Simulation summary

ordered Mg0.5Cd0.5O (space group R-3m, no. 166) by r2SCAN => mass density 6.29 g/cm³, energy above the lowest-energy combination of other phases 61 meV/atom, atomization energy per atom 4.17 eV atom⁻¹
Nb3C2 (space group Immm, no. 71) by r2SCAN => surface energy of the most stable facet and termination in the C-rich limit 2.19 J/m^2, electron work function for the energetically most favorable surface orientation and termination in the carbon-rich limit 4.02 eV
MoV3O6 (space group R3, no. 146), neutral Va_O, oxygen chemical potential at its upper limit by r2SCAN+U => ΔE_f 5.79 eV
Bi2MoO4(TeO3)2 (space group C2/c), (100) surface by r2SCAN => E_ad (intact H2, r2SCAN) -0.06 eV